| compound | symmetry | case | method | remark | result |
|---|---|---|---|---|---|
| ordered Hf0.5Zr0.5O2 | P21, No. 4 | boron atom occupying an oxygen lattice site, ordered alloy, substitution at a 2a site surrounded by 2 zirconium, 1 hafnium and 1 oxygen atoms, on average 2.21 Å away | HSE06 | - | nearest-neighbor B-O distance (charge state +3) 1.48 Å; off-center displacement of B (charge state +3) 1.30 Å; nearest-neighbor B-O distance (charge state +1) 1.49 Å; off-center displacement of B (charge state +1) 1.27 Å; nearest-neighbor B-O distance (charge state -1) 1.55 Å; off-center displacement of B (charge state -1) 1.04 Å |
| monoclinic ZrO2 | P21/c, No. 14 | boron atom occupying a zirconium lattice site | r²SCAN | this charge state isn't settled | nearest-neighbor B-O distance (charge state 0) 1.37 Å; off-center displacement of B (charge state 0) 1.30 Å |